DFT (PBEsol) predicts that In3Bi3S8 (R-3m) has a DOS within ~0.4 eV of EF of 0.234 states/eV per atom.
BEEF-vdW gives MnPt5As (P4/mmm) a DOS within ~0.4 eV of EF of 0.463 states/eV per atom, a spin polarisation near the Fermi level of 30.45 % and a largest local spin magnetic moment μ_spin of 3.919 μ_B.